Relaxed structures from a DFT study of interstitial H in amorphous SnO2

They can include metastable forms and reference structures, such as a clean host or a free molecule. Learned potentials proposed many of the starting structures, and made any amorphous part.

A periodic cell (1 H, 104 O and 52 Sn atoms, charge +1), relaxed in r2SCAN:
157
Lattice="12.6216 0 0 0 12.6216 0 0 0 12.6216" pbc="T T T"
O 3.412 1.999 0.121
O 11.279 3.695 0.15
O 8.726 11.622 0.494
Sn 11.768 5.688 0.578
O 12.462 7.602 0.64
O 9.492 8.403 0.741
O 1.068 4.954 0.945
O 7.242 7.211 0.909
Sn 12.092 2.152 1.125
Sn 5.297 6.516 1.109
O 11.179 10.573 1.232
O 3.006 11.611 1.177
O 5.401 2.623 1.251
O 7.722 1.197 1.415
O 10.838 0.77 1.502
Sn 4.811 10.499 1.483
O 4.536 8.368 1.71
Sn 0.164 9.451 1.681
O 6.794 10.161 1.657
Sn 3.969 1.363 1.94
O 1.277 2.149 1.86
Sn 7.166 3.159 1.949
O 9.045 3.834 1.855
O 5.473 12.413 1.911
O 6.178 5.07 2.201
Sn 8.022 8.585 2.198
Sn 7.562 11.959 2.337
O 2.027 9.369 2.447
O 11.207 5.846 2.521
O 0.47 11.422 2.454
O 3.852 6.089 2.59
O 9.169 10.034 2.924
Sn 11.13 12.021 2.858
O 3.462 3.251 3.003
Sn 1.47 3.748 2.966
O 11.811 3.281 3.066
O 11.853 8.387 3.086
Sn 3.194 7.916 3.19
Sn 2.297 11.378 3.255
O 3.028 0.582 3.486
Sn 10.032 4.531 3.499
O 4.2 10.371 3.484
O 9.177 12.51 3.531
O 1.372 5.561 3.58
O 6.6 8.188 3.606
Sn 4.859 4.561 3.674
O 9.12 7.462 3.663
O 6.432 3.135 3.912
Sn 12.49 6.7 4.078
Sn 10.329 9.056 4.261
O 11.893 0.602 4.437
O 6.915 11.235 4.35
O 1.574 7.837 4.502
O 11.448 10.725 4.472
O 8.361 4.999 4.595
O 9.723 2.905 4.706
Sn 5.646 9.617 4.805
Sn 7.626 6.874 4.923
O 4.11 8.144 4.945
Sn 11.69 2.483 5.004
O 1.038 3.153 5.026
O 5.924 5.813 5.026
O 11.289 5.298 5.148
O 1.616 11.576 5.211
O 3.672 4.813 5.351
Sn 8.499 12.119 5.411
O 11.541 7.871 5.542
Sn 7.731 3.213 5.638
O 7.597 1.272 5.694
O 9.154 9.947 5.661
O 4.589 0.023 5.813
Sn 12.19 11.811 6.009
O 6.842 8.363 6.124
Sn 2.495 7.619 6.275
Sn 2.705 0.305 6.35
Sn 2.16 4.067 6.494
O 8.959 7.065 6.507
O 10.227 12.424 6.528
O 0.676 0.772 6.749
O 1.411 5.974 6.658
Sn 5.048 5.454 6.788
Sn 10.857 6.489 6.837
O 5.162 10.074 6.758
O 5.985 3.609 6.866
O 3.149 2.23 6.963
O 11.261 2.667 6.972
O 2.159 9.276 7.118
Sn 8.905 8.987 7.342
O 7.643 11.756 7.256
Sn 5.629 11.994 7.323
O 4.126 7.191 7.426
O 8.52 4.357 7.464
O 12.478 10.773 7.808
Sn 5.724 8.373 7.881
O 3.676 4.556 8.013
O 6.444 6.336 7.963
O 2.918 11.904 8.048
O 1.054 3.598 8.105
O 10.575 8.118 8.142
Sn 12.613 1.882 8.254
O 11.246 5.274 8.337
O 8.8 1.787 8.416
Sn 4.701 2.843 8.352
O 5.504 1.046 8.534
Sn 9.952 3.369 8.509
O 9.723 10.515 8.507
Sn 9.301 12.528 8.455
O 7.43 9.231 8.572
Sn 1.76 10.382 8.649
O 11.242 0.505 9.024
H 2.71 5.36 9.139
Sn 7.448 5.095 9.206
O 5.502 11.269 9.212
Sn 11.326 9.652 9.282
O 0.482 8.71 9.46
Sn 0.23 4.733 9.581
O 1.109 1.132 9.688
O 11.61 3.098 9.684
O 5.893 3.969 9.8
O 2.043 5.763 9.75
O 5.452 8.732 9.834
O 9.005 4.17 10.14
O 8.21 12.094 10.149
O 3.96 2.358 10.25
O 7.864 6.715 10.241
O 2.835 9.62 10.221
Sn 6.987 10.35 10.258
Sn 5.112 0.241 10.413
O 0.957 11.26 10.414
Sn 12.201 0.038 10.702
O 10.847 11.236 10.897
O 3.255 12.56 11.048
O 1.394 3.639 11.074
Sn 4.028 8.282 11.125
O 11.009 8.701 11.105
Sn 2.197 1.791 11.222
O 12.543 5.989 11.193
O 6.307 1.572 11.318
O 8.297 9.309 11.319
Sn 0.4 8.059 11.366
O 9.407 1.821 11.732
O 6.244 11.657 11.7
Sn 5.303 3.252 11.834
O 5.243 6.952 11.824
Sn 2.229 5.259 11.934
O 2.344 7.312 11.858
Sn 8.541 7.296 11.944
Sn 2.465 10.918 11.861
Sn 7.946 0.507 12.008
O 0.398 1.053 12.199
Sn 9.248 3.755 12.163
O 4.235 9.938 12.25
O 9.816 5.753 12.398
Sn 9.928 10.146 12.358
O 7.225 3.896 12.526
O 4.087 4.75 12.453
O 0.994 9.715 12.475

A periodic cell (1 H, 104 O and 52 Sn atoms, charge +1), relaxed in HSE06:
157
Lattice="12.6216 0 0 0 12.6216 0 0 0 12.6216" pbc="T T T"
O 3.389 1.955 0.122
O 11.252 3.701 0.168
O 8.722 11.628 0.483
Sn 11.772 5.692 0.563
O 12.444 7.61 0.63
O 9.476 8.432 0.735
O 1.054 4.984 0.88
O 7.247 7.253 0.932
Sn 12.081 2.163 1.111
O 5.392 2.631 1.227
Sn 5.318 6.583 1.167
O 11.192 10.578 1.225
O 3.001 11.565 1.177
O 7.7 1.198 1.413
O 10.865 0.775 1.54
Sn 4.809 10.508 1.499
Sn 0.168 9.455 1.681
O 6.798 10.183 1.685
O 1.251 2.19 1.845
O 4.53 8.402 1.753
Sn 3.98 1.371 1.921
Sn 7.152 3.166 1.926
O 9.021 3.843 1.866
O 5.468 12.419 1.898
O 6.151 5.074 2.179
Sn 8.039 8.616 2.217
Sn 7.552 11.98 2.334
O 11.195 5.838 2.506
O 2.008 9.37 2.497
O 0.467 11.408 2.479
O 3.869 6.122 2.613
O 9.21 10.032 2.931
Sn 11.136 12.014 2.872
O 3.461 3.262 2.996
Sn 1.467 3.715 3.016
O 11.799 3.278 3.091
O 11.866 8.39 3.09
Sn 3.181 7.927 3.209
Sn 2.3 11.388 3.257
O 3.024 0.59 3.432
Sn 10.029 4.53 3.491
O 1.334 5.546 3.516
O 4.209 10.406 3.495
O 9.171 12.492 3.526
O 6.611 8.208 3.614
Sn 4.856 4.566 3.666
O 9.112 7.485 3.677
O 6.438 3.161 3.888
Sn 12.479 6.691 4.058
Sn 10.345 9.058 4.272
O 6.921 11.238 4.354
O 11.875 0.602 4.463
O 1.581 7.778 4.514
O 11.45 10.732 4.491
O 8.366 5.012 4.599
O 9.724 2.934 4.721
Sn 5.646 9.624 4.806
Sn 7.626 6.882 4.925
O 4.095 8.182 4.944
Sn 11.677 2.482 5.006
O 1.034 3.155 5.04
O 5.927 5.815 5.021
O 11.281 5.323 5.134
O 1.625 11.605 5.211
O 3.697 4.77 5.354
Sn 8.499 12.13 5.407
O 11.543 7.865 5.533
Sn 7.729 3.224 5.617
O 7.624 1.291 5.665
O 9.157 9.94 5.664
O 4.57 0.013 5.859
Sn 12.189 11.816 6.022
O 6.834 8.35 6.123
Sn 2.506 7.604 6.28
Sn 2.697 0.283 6.405
Sn 2.184 4.046 6.508
O 8.959 7.076 6.506
O 10.221 12.404 6.533
O 1.469 5.947 6.655
O 0.674 0.757 6.777
Sn 5.066 5.435 6.782
Sn 10.847 6.498 6.82
O 5.191 10.068 6.76
O 5.995 3.597 6.855
O 3.148 2.212 6.985
O 11.265 2.657 6.968
O 2.135 9.224 7.16
O 7.648 11.781 7.248
Sn 8.911 8.994 7.34
Sn 5.644 11.982 7.33
O 4.157 7.178 7.387
O 8.514 4.347 7.474
O 12.474 10.768 7.815
Sn 5.734 8.358 7.879
O 3.703 4.538 8.008
O 6.445 6.317 7.973
O 1.043 3.595 8.091
O 10.574 8.128 8.129
O 2.891 11.864 8.069
Sn 12.61 1.885 8.26
O 11.256 5.284 8.3
O 8.828 1.778 8.42
Sn 4.717 2.832 8.354
O 5.482 1.027 8.54
Sn 9.95 3.369 8.495
O 9.723 10.515 8.511
Sn 9.318 12.526 8.454
O 7.435 9.223 8.566
Sn 1.743 10.354 8.669
O 11.252 0.508 9.036
H 2.694 5.339 9.123
Sn 7.456 5.09 9.211
O 5.526 11.264 9.211
Sn 11.315 9.647 9.288
O 0.471 8.736 9.484
Sn 0.219 4.739 9.56
O 1.108 1.135 9.69
O 11.603 3.115 9.656
O 2.024 5.743 9.722
O 5.92 3.942 9.783
O 5.448 8.71 9.825
O 9.015 4.172 10.131
O 8.229 12.095 10.145
O 3.966 2.354 10.248
O 2.843 9.621 10.232
Sn 7.014 10.359 10.245
O 7.831 6.677 10.3
Sn 5.11 0.225 10.415
O 0.977 11.263 10.437
Sn 12.222 0.028 10.695
O 10.867 11.236 10.898
O 1.387 3.635 11.043
Sn 4.034 8.287 11.13
O 11.012 8.716 11.106
O 3.265 12.552 11.051
Sn 2.199 1.799 11.212
O 12.512 6.004 11.154
O 6.292 1.556 11.324
O 8.308 9.312 11.306
Sn 0.397 8.057 11.371
O 6.263 11.654 11.675
O 9.376 1.839 11.754
Sn 5.307 3.252 11.806
O 2.338 7.3 11.798
Sn 2.224 5.252 11.895
O 5.195 6.953 11.891
Sn 2.484 10.906 11.865
Sn 7.941 0.509 12.002
Sn 8.539 7.309 11.962
O 0.372 1.082 12.177
Sn 9.238 3.769 12.155
O 4.252 9.93 12.262
O 4.06 4.706 12.359
O 9.808 5.762 12.403
Sn 9.935 10.16 12.355
O 7.225 3.884 12.516
O 1.025 9.694 12.489

A periodic cell (104 O and 52 Sn atoms), relaxed in r2SCAN:
156
Lattice="12.6216 0 0 0 12.6216 0 0 0 12.6216" pbc="T T T"
O 3.447 1.962 0.115
O 11.262 3.691 0.162
O 8.721 11.613 0.494
Sn 11.755 5.695 0.571
O 12.448 7.62 0.65
O 9.477 8.401 0.744
O 1.07 4.979 0.897
O 7.218 7.213 0.907
Sn 12.108 2.161 1.115
Sn 5.277 6.494 1.094
O 11.161 10.575 1.249
O 2.997 11.593 1.173
O 5.404 2.617 1.273
O 7.717 1.183 1.424
O 10.847 0.79 1.514
Sn 4.798 10.486 1.475
O 4.532 8.357 1.716
Sn 0.156 9.446 1.659
O 6.781 10.153 1.653
O 1.295 2.175 1.845
Sn 3.973 1.356 1.949
O 9.047 3.808 1.878
O 5.466 12.402 1.912
Sn 7.168 3.151 1.964
O 6.18 5.069 2.204
Sn 8.006 8.576 2.196
Sn 7.562 11.941 2.341
O 2.018 9.361 2.436
O 11.2 5.853 2.521
O 0.467 11.42 2.451
O 3.852 6.076 2.589
O 9.138 10.034 2.928
Sn 11.138 12.035 2.861
O 3.465 3.25 3.009
Sn 1.479 3.777 2.955
O 11.831 3.292 3.067
O 11.846 8.404 3.091
Sn 3.172 7.895 3.178
Sn 2.293 11.367 3.252
O 3.017 0.576 3.484
Sn 10.04 4.532 3.501
O 1.371 5.604 3.527
O 4.195 10.375 3.482
O 9.179 12.505 3.532
O 6.596 8.186 3.613
Sn 4.865 4.561 3.68
O 9.116 7.466 3.666
O 6.438 3.137 3.924
Sn 12.485 6.715 4.08
Sn 10.32 9.068 4.257
O 11.9 0.616 4.442
O 6.909 11.233 4.353
O 1.564 7.854 4.507
O 11.435 10.741 4.477
O 8.37 5.003 4.603
O 9.743 2.913 4.716
Sn 5.633 9.611 4.804
Sn 7.628 6.877 4.932
O 4.1 8.141 4.928
Sn 11.718 2.503 5.011
O 1.055 3.192 5.025
O 5.931 5.813 5.032
O 11.293 5.312 5.144
O 1.608 11.579 5.209
O 3.668 4.83 5.339
Sn 8.497 12.12 5.413
O 11.53 7.885 5.545
O 7.608 1.277 5.683
Sn 7.746 3.219 5.652
O 9.148 9.954 5.665
O 4.587 0.013 5.809
Sn 12.184 11.825 6.016
O 6.839 8.365 6.126
Sn 2.7 0.306 6.348
Sn 2.496 7.613 6.276
Sn 2.181 4.085 6.531
O 8.963 7.077 6.511
O 10.221 12.429 6.532
O 1.392 5.982 6.625
O 0.673 0.782 6.756
Sn 5.052 5.447 6.793
Sn 10.862 6.498 6.843
O 5.158 10.069 6.759
O 6.013 3.604 6.862
O 3.15 2.217 6.96
O 11.271 2.672 6.973
O 2.153 9.277 7.105
O 7.637 11.767 7.259
Sn 5.619 11.99 7.327
O 4.137 7.196 7.406
Sn 8.91 8.998 7.351
O 8.533 4.371 7.472
O 12.472 10.775 7.802
Sn 5.725 8.367 7.885
O 3.702 4.538 7.988
O 6.45 6.335 7.965
O 2.917 11.895 8.039
O 1.06 3.612 8.113
O 10.574 8.129 8.151
Sn 0.005 1.909 8.267
O 11.25 5.273 8.324
O 8.819 1.812 8.413
Sn 4.704 2.845 8.354
O 5.509 1.046 8.531
Sn 9.98 3.4 8.517
O 9.725 10.529 8.513
Sn 9.299 12.546 8.461
O 7.426 9.241 8.572
Sn 1.752 10.374 8.642
O 11.244 0.522 9.024
Sn 7.45 5.091 9.209
O 5.49 11.271 9.217
Sn 11.325 9.662 9.302
O 0.471 8.712 9.463
Sn 0.273 4.783 9.609
O 1.114 1.124 9.689
O 11.632 3.128 9.69
O 5.905 3.956 9.807
O 5.444 8.731 9.836
O 1.912 5.866 9.933
O 8.196 12.1 10.147
O 9.009 4.173 10.15
O 7.871 6.719 10.232
O 2.833 9.613 10.205
O 3.972 2.332 10.253
Sn 6.972 10.348 10.265
Sn 5.099 0.248 10.416
O 0.947 11.254 10.391
Sn 12.205 0.039 10.694
O 10.833 11.259 10.904
O 3.242 12.541 11.044
O 1.384 3.598 11.119
Sn 4.006 8.26 11.117
O 11.001 8.722 11.117
Sn 2.198 1.784 11.232
O 12.289 6.025 11.203
O 6.307 1.566 11.326
O 8.282 9.308 11.325
Sn 0.409 7.992 11.351
O 9.398 1.815 11.735
O 6.233 11.657 11.704
Sn 5.302 3.242 11.848
O 5.246 6.944 11.81
Sn 2.258 5.272 11.875
Sn 8.525 7.288 11.949
Sn 2.452 10.895 11.852
Sn 7.941 0.5 12.013
O 2.362 7.367 11.989
O 0.404 1.025 12.21
Sn 9.242 3.748 12.171
O 4.23 9.925 12.24
O 0.955 9.725 12.445
Sn 9.929 10.139 12.358
O 7.221 3.881 12.539
O 4.099 4.742 12.478
O 9.745 5.737 12.472

A periodic cell (104 O and 52 Sn atoms), relaxed in HSE06:
156
Lattice="12.6216 0 0 0 12.6216 0 0 0 12.6216" pbc="T T T"
O 3.431 1.928 0.116
O 11.235 3.702 0.179
Sn 11.759 5.71 0.54
O 8.717 11.619 0.486
O 12.422 7.644 0.636
O 9.456 8.427 0.736
O 1.05 5.052 0.79
O 7.217 7.245 0.93
Sn 12.101 2.181 1.101
Sn 5.285 6.542 1.133
O 11.171 10.581 1.246
O 2.995 11.55 1.172
O 5.396 2.624 1.254
O 7.696 1.18 1.425
Sn 4.798 10.493 1.486
O 10.881 0.802 1.555
O 4.522 8.383 1.741
Sn 0.161 9.453 1.659
O 6.785 10.171 1.679
O 1.274 2.23 1.825
Sn 3.991 1.354 1.928
Sn 7.156 3.155 1.946
O 9.024 3.815 1.89
O 5.463 12.404 1.899
O 6.15 5.067 2.182
Sn 8.017 8.6 2.213
Sn 7.559 11.955 2.339
O 11.188 5.839 2.497
O 1.999 9.365 2.494
O 0.467 11.411 2.474
O 3.867 6.106 2.613
O 9.17 10.027 2.934
Sn 11.148 12.029 2.873
O 3.473 3.243 3.024
O 11.82 3.278 3.112
Sn 1.483 3.695 3.074
O 11.861 8.402 3.092
Sn 3.17 7.91 3.193
Sn 2.297 11.376 3.255
O 3.009 0.583 3.426
Sn 10.038 4.529 3.495
O 1.319 5.551 3.455
O 4.207 10.405 3.488
O 9.179 12.485 3.528
O 6.604 8.205 3.621
Sn 4.862 4.564 3.675
O 9.108 7.485 3.676
O 6.445 3.162 3.903
Sn 12.475 6.692 4.043
Sn 10.337 9.066 4.262
O 6.918 11.238 4.355
O 11.883 0.612 4.471
O 1.58 7.764 4.504
O 11.44 10.743 4.492
O 8.374 5.015 4.607
O 9.734 2.938 4.733
Sn 5.637 9.619 4.803
Sn 7.629 6.883 4.931
O 4.084 8.185 4.929
Sn 11.688 2.492 5.026
O 5.932 5.816 5.024
O 1.049 3.166 5.074
O 11.285 5.327 5.126
O 1.62 11.611 5.21
O 3.688 4.786 5.348
Sn 8.501 12.13 5.41
O 11.536 7.87 5.525
Sn 7.739 3.227 5.631
O 7.633 1.292 5.657
O 9.157 9.947 5.665
O 4.564 0.01 5.857
Sn 12.185 11.824 6.029
O 6.833 8.352 6.122
Sn 2.505 7.597 6.278
Sn 2.69 0.288 6.41
O 8.964 7.087 6.508
O 10.218 12.411 6.537
Sn 2.207 4.07 6.569
O 1.448 5.955 6.63
O 0.669 0.761 6.791
O 6.02 3.593 6.848
Sn 5.07 5.431 6.785
Sn 10.854 6.505 6.819
O 5.191 10.069 6.758
O 3.148 2.201 6.999
O 11.27 2.658 6.978
O 2.114 9.225 7.135
Sn 8.92 9.004 7.346
O 7.645 11.79 7.25
Sn 5.639 11.983 7.33
O 4.167 7.187 7.366
O 8.52 4.358 7.482
O 12.467 10.77 7.809
Sn 5.738 8.355 7.878
O 3.736 4.524 7.988
O 6.451 6.319 7.971
O 1.04 3.61 8.108
O 10.581 8.141 8.131
O 2.891 11.852 8.061
Sn 0 1.911 8.279
O 11.246 5.277 8.284
O 8.845 1.801 8.418
Sn 4.726 2.837 8.362
O 5.492 1.03 8.539
Sn 9.972 3.401 8.506
O 9.725 10.53 8.517
Sn 9.318 12.545 8.462
O 7.435 9.232 8.562
Sn 1.736 10.344 8.658
O 11.252 0.525 9.041
Sn 7.456 5.088 9.213
O 5.519 11.27 9.212
Sn 11.314 9.658 9.304
O 0.463 8.741 9.487
Sn 0.243 4.791 9.595
O 1.113 1.126 9.694
O 11.618 3.144 9.668
O 5.931 3.932 9.793
O 5.445 8.717 9.82
O 1.877 5.847 9.9
O 9.012 4.175 10.143
O 8.216 12.103 10.142
O 2.849 9.625 10.208
Sn 7.001 10.358 10.247
O 3.982 2.33 10.255
O 7.839 6.687 10.283
Sn 5.102 0.234 10.417
O 0.967 11.259 10.413
Sn 12.225 0.029 10.694
O 10.848 11.266 10.911
O 3.256 12.539 11.049
O 1.385 3.589 11.084
Sn 4.019 8.277 11.118
O 11.002 8.748 11.115
Sn 2.203 1.792 11.223
O 12.238 6.063 11.154
O 6.292 1.552 11.335
O 8.289 9.312 11.313
Sn 0.404 8 11.356
O 6.255 11.655 11.676
O 9.366 1.834 11.761
Sn 5.302 3.24 11.828
Sn 2.256 5.27 11.821
O 5.212 6.957 11.861
O 2.361 7.37 11.91
Sn 2.472 10.889 11.851
Sn 7.935 0.502 12.01
Sn 8.512 7.299 11.967
O 0.382 1.055 12.194
Sn 9.23 3.764 12.165
O 4.249 9.926 12.247
O 4.083 4.717 12.394
Sn 9.935 10.151 12.356
O 7.218 3.869 12.534
O 9.732 5.747 12.47
O 0.99 9.713 12.462

A periodic cell (1 H, 104 O and 52 Sn atoms, charge +1), relaxed in r2SCAN:
157
Lattice="12.6216 0 0 0 12.6216 0 0 0 12.6216" pbc="T T T"
O 3.491 1.839 0.085
O 11.286 3.734 0.143
Sn 11.772 5.74 0.551
O 12.427 7.688 0.563
O 8.61 11.627 0.554
O 9.499 8.443 0.703
O 1.071 5.052 0.94
O 7.239 7.242 0.917
Sn 12.101 2.177 1.104
Sn 5.306 6.547 1.143
O 3.071 11.594 1.237
O 5.389 2.668 1.28
O 11.14 10.59 1.267
O 7.719 1.245 1.421
O 10.824 0.833 1.529
Sn 4.854 10.472 1.543
Sn 0.143 9.478 1.662
O 6.806 10.154 1.722
O 1.316 2.256 1.76
O 9.052 3.884 1.846
O 4.558 8.367 1.792
Sn 7.178 3.181 1.949
Sn 3.99 1.383 1.974
O 5.484 12.418 1.96
O 6.191 5.094 2.217
Sn 8.054 8.587 2.214
O 2.022 9.336 2.402
O 0.492 11.433 2.433
Sn 7.541 12.004 2.353
O 11.235 5.86 2.507
O 3.845 6.075 2.589
Sn 11.12 12.036 2.83
O 3.458 3.256 3.024
Sn 1.469 3.784 2.973
O 9.178 10.021 2.965
O 11.852 3.3 3.064
O 11.868 8.391 3.08
Sn 3.163 7.888 3.212
Sn 2.305 11.366 3.27
O 3.002 0.593 3.484
Sn 10.05 4.55 3.492
O 4.194 10.375 3.521
O 9.173 12.513 3.53
O 1.402 5.609 3.582
O 6.63 8.172 3.62
Sn 4.869 4.561 3.682
O 9.147 7.44 3.671
O 6.446 3.135 3.913
Sn 12.496 6.718 4.082
Sn 10.344 9.052 4.28
O 11.915 0.617 4.405
O 11.441 10.739 4.419
O 6.922 11.228 4.375
O 8.382 4.993 4.604
O 1.561 7.884 4.556
O 9.744 2.906 4.683
Sn 5.66 9.596 4.81
Sn 7.645 6.864 4.938
O 4.116 8.118 4.947
Sn 11.704 2.491 5.004
O 1.048 3.175 5.025
O 5.943 5.792 5.033
O 11.303 5.302 5.14
O 1.639 11.555 5.205
O 3.68 4.801 5.362
Sn 8.519 12.1 5.415
O 11.548 7.867 5.55
Sn 7.751 3.2 5.639
O 7.616 1.258 5.704
O 9.185 9.931 5.707
O 4.6 0.019 5.83
Sn 12.19 11.817 5.945
O 6.842 8.341 6.133
Sn 2.712 0.304 6.333
Sn 2.515 7.602 6.304
Sn 2.171 4.056 6.515
O 8.963 7.069 6.53
O 10.236 12.41 6.521
O 0.679 0.761 6.732
O 1.419 5.963 6.678
Sn 5.074 5.413 6.793
Sn 10.856 6.48 6.839
O 5.203 10.079 6.751
O 5.996 3.573 6.868
O 3.156 2.218 6.952
O 11.281 2.659 6.972
O 2.524 9.241 7.258
O 7.672 11.73 7.27
Sn 5.663 11.992 7.327
O 4.155 7.124 7.414
Sn 8.92 8.997 7.403
O 8.525 4.333 7.455
O 12.555 10.535 7.476
Sn 5.709 8.358 7.863
O 3.69 4.521 8.027
O 6.466 6.31 7.966
O 1.075 3.559 8.134
O 2.865 11.958 8.068
O 10.588 8.098 8.151
Sn -0.001 1.841 8.263
Sn 4.707 2.803 8.348
O 11.255 5.249 8.326
O 8.801 1.779 8.436
O 5.539 1.029 8.542
Sn 9.96 3.355 8.504
Sn 9.296 12.516 8.477
O 7.407 9.228 8.598
Sn 1.773 10.389 8.599
O 9.794 10.52 8.591
O 11.238 0.469 8.972
Sn 11.514 9.659 9.112
Sn 7.44 5.073 9.216
H 2.746 5.284 9.175
O 5.425 11.256 9.207
O 0.546 8.477 9.329
Sn 0.224 4.715 9.588
O 1.061 1.041 9.735
O 11.613 3.07 9.686
O 5.883 3.929 9.808
O 2.075 5.704 9.775
O 5.372 8.717 9.803
O 0.353 10.992 10.022
O 9.021 4.192 10.131
O 8.075 12.126 10.112
O 3.938 2.245 10.232
O 7.801 6.701 10.27
O 2.727 9.708 10.309
Sn 6.922 10.366 10.27
Sn 5.044 0.239 10.424
Sn 12.097 0.025 10.725
O 11.098 8.996 11.034
O 3.109 12.468 10.988
O 1.368 3.607 11.113
Sn 3.979 8.269 11.1
O 12.532 6.013 11.167
O 10.467 11.752 11.23
O 6.291 1.539 11.343
Sn 2.157 1.757 11.258
Sn 0.398 8.125 11.295
O 8.254 9.338 11.325
O 9.397 1.879 11.734
O 6.136 11.628 11.71
Sn 5.311 3.227 11.844
O 2.31 7.344 11.84
Sn 2.22 5.266 11.918
O 5.177 6.942 11.857
Sn 8.501 7.333 11.941
Sn 7.984 0.522 11.996
Sn 2.557 10.885 12.013
O 0.407 0.987 12.225
Sn 9.246 3.802 12.169
O 4.257 9.853 12.315
Sn 9.899 10.223 12.348
O 4.049 4.686 12.42
O 9.813 5.803 12.383
O 0.924 9.866 12.42
O 7.217 3.916 12.525

A periodic cell (1 H, 104 O and 52 Sn atoms, charge +1), relaxed in HSE06:
157
Lattice="12.6216 0 0 0 12.6216 0 0 0 12.6216" pbc="T T T"
O 3.465 1.796 0.088
O 11.261 3.742 0.16
Sn 11.777 5.751 0.527
O 12.414 7.705 0.547
O 8.6 11.635 0.542
O 9.486 8.472 0.698
O 1.058 5.104 0.855
O 7.248 7.285 0.937
Sn 12.094 2.192 1.09
O 5.381 2.674 1.25
Sn 5.334 6.619 1.213
O 3.076 11.551 1.242
O 11.154 10.595 1.269
O 7.702 1.25 1.418
O 10.858 0.842 1.571
Sn 4.859 10.485 1.566
O 1.293 2.307 1.746
Sn 0.152 9.483 1.661
O 6.812 10.174 1.748
O 4.556 8.406 1.836
Sn 7.165 3.187 1.929
O 9.029 3.893 1.855
Sn 4.005 1.39 1.951
O 5.489 12.426 1.953
O 6.167 5.096 2.199
Sn 8.071 8.616 2.234
Sn 7.54 12.023 2.344
O 2.009 9.34 2.447
O 11.223 5.85 2.486
O 0.496 11.423 2.456
O 3.866 6.112 2.62
Sn 11.131 12.028 2.843
O 3.466 3.262 3.024
O 9.215 10.02 2.971
O 11.844 3.294 3.1
Sn 1.47 3.726 3.054
O 11.881 8.391 3.079
Sn 3.154 7.903 3.229
Sn 2.313 11.382 3.274
O 2.999 0.606 3.426
Sn 10.049 4.548 3.483
O 1.36 5.574 3.52
O 4.204 10.41 3.538
O 9.168 12.495 3.524
O 6.64 8.187 3.627
Sn 4.869 4.566 3.68
O 9.14 7.464 3.684
O 6.452 3.16 3.891
Sn 12.486 6.701 4.051
Sn 10.362 9.053 4.288
O 11.897 0.615 4.434
O 11.446 10.744 4.433
O 6.927 11.226 4.383
O 8.387 5.006 4.607
O 1.571 7.81 4.558
O 9.74 2.933 4.696
Sn 5.662 9.6 4.816
Sn 7.646 6.871 4.94
O 4.104 8.153 4.946
Sn 11.682 2.485 5.011
O 5.947 5.792 5.032
O 1.044 3.161 5.057
O 11.292 5.324 5.122
O 1.647 11.593 5.203
O 3.701 4.758 5.37
Sn 8.514 12.112 5.41
O 11.555 7.858 5.532
Sn 7.747 3.212 5.62
O 7.64 1.277 5.676
O 9.19 9.922 5.707
O 4.573 0.003 5.88
Sn 12.189 11.818 5.958
O 6.833 8.327 6.132
Sn 2.53 7.58 6.302
Sn 2.698 0.277 6.402
Sn 2.194 4.035 6.538
O 8.963 7.081 6.53
O 10.226 12.394 6.522
O 1.476 5.935 6.68
O 0.674 0.742 6.767
Sn 5.089 5.395 6.791
Sn 10.848 6.493 6.818
O 5.224 10.066 6.759
O 5.999 3.56 6.857
O 3.152 2.197 6.984
O 11.279 2.647 6.971
O 2.484 9.202 7.264
O 7.673 11.754 7.261
Sn 5.672 11.973 7.335
O 4.185 7.116 7.38
Sn 8.931 9.006 7.401
O 8.511 4.32 7.461
O 12.548 10.538 7.482
Sn 5.723 8.342 7.865
O 3.714 4.503 8.029
O 6.465 6.291 7.979
O 1.055 3.558 8.123
O 10.595 8.114 8.133
O 2.836 11.908 8.1
Sn 12.613 1.844 8.272
O 11.257 5.258 8.284
O 8.822 1.772 8.437
Sn 4.722 2.79 8.351
O 5.518 1.007 8.546
Sn 9.952 3.356 8.489
Sn 9.307 12.519 8.469
O 7.417 9.222 8.592
Sn 1.757 10.34 8.617
O 9.796 10.527 8.589
O 11.239 0.476 8.986
Sn 11.508 9.666 9.113
Sn 7.446 5.069 9.224
H 2.719 5.267 9.155
O 5.45 11.248 9.208
O 0.546 8.508 9.337
Sn 0.202 4.724 9.567
O 1.057 1.049 9.74
O 11.599 3.089 9.658
O 2.046 5.688 9.743
O 5.91 3.901 9.791
O 5.375 8.685 9.801
O 0.344 10.99 10.019
O 9.028 4.196 10.122
O 8.104 12.126 10.111
O 3.946 2.228 10.23
O 7.766 6.663 10.332
O 2.746 9.707 10.318
Sn 6.954 10.38 10.259
Sn 5.037 0.225 10.425
Sn 12.112 0.021 10.722
O 11.108 9.019 11.031
O 3.116 12.459 10.998
O 1.354 3.604 11.079
O 12.483 6.039 11.115
Sn 3.993 8.271 11.113
O 6.279 1.522 11.345
Sn 2.157 1.77 11.252
Sn 0.397 8.13 11.292
O 8.271 9.342 11.311
O 10.492 11.768 11.263
O 6.15 11.626 11.681
O 9.369 1.898 11.754
Sn 5.323 3.225 11.812
O 2.305 7.337 11.77
Sn 2.216 5.261 11.87
O 5.115 6.926 11.936
Sn 7.98 0.529 11.989
Sn 8.502 7.347 11.956
Sn 2.587 10.871 12.016
O 0.387 1.021 12.207
Sn 9.239 3.817 12.164
O 4.015 4.622 12.304
O 4.279 9.843 12.332
O 9.805 5.814 12.386
O 0.957 9.856 12.429
Sn 9.908 10.239 12.351
O 7.218 3.905 12.515
